At the DFT-r2SCAN level, the (111) surface of Nb7B6C3 (space group Cmmm) shows a work function of 3.96 eV.